First-principles data

O$_4$PbU (Pbcm, no. 57)
functional: r2SCAN meta-GGA
density ρ: 9.20 g/cm^3
decomposition energy (negative if stable): -54 meV per atom
atomization energy per atom: 5.95 eV atom⁻¹

HgS (P6$_3$mc, no. 186)
functional: r2SCAN meta-GGA
density ρ: 7.42 g/cm^3
decomposition energy (negative if stable): 31 meV per atom
atomization energy per atom: 1.92 eV atom⁻¹
lab value: HgS (cinnabar, P3121): density 8.1 g/cm³; HgS (phase not stated): cohesive energy 398.3 kJ/mol (enthalpy of atomisation at 298.15 K)

BaAuO2 (C2/m)
functional: r2SCAN meta-GGA
density ρ: 8.42 g/cm^3
decomposition energy (negative if stable): 54 meV per atom
atomization energy per atom: 4.42 eV atom⁻¹

MgO$_6$Pt$_3$ (Cmmm, no. 65)
functional: r2SCAN meta-GGA
density ρ: 10.46 g/cm^3
atomization energy per atom: 4.71 eV atom⁻¹

C$_5$Ti$_2$V$_3$ (C2/m, no. 12)
functional: r2SCAN meta-GGA
density ρ: 5.48 g/cm^3
decomposition energy (negative if stable): 45 meV per atom
atomization energy per atom: 6.86 eV atom⁻¹
N(E$_F$): 0.44 per eV per atom

K2NiF4-type O$_4$Sr$_2$V
functional: r2SCAN meta-GGA
density ρ: 5.26 g/cm^3
decomposition energy (negative if stable): -8 meV per atom
N(E$_F$): 0.25 per eV per atom

LaRh5Si2 (Immm)
functional: r2SCAN meta-GGA
density ρ: 9.15 g/cm^3
decomposition energy (negative if stable): 17 meV per atom
N(E$_F$): 0.49 per eV per atom

rock-salt InTe
functional: r2SCAN meta-GGA
density ρ: 6.66 g/cm^3
decomposition energy (negative if stable): 90 meV per atom
atomization energy per atom: 2.72 eV atom⁻¹
N(E$_F$): 0.46 per eV per atom
lab value: InTe (tetragonal, I4/mcm): density 6.29 g/cm³